Simulation summary

Mg2SbPO6 [No. 63] by SOGGA11 -> calculated band gap Eg 4.04 eV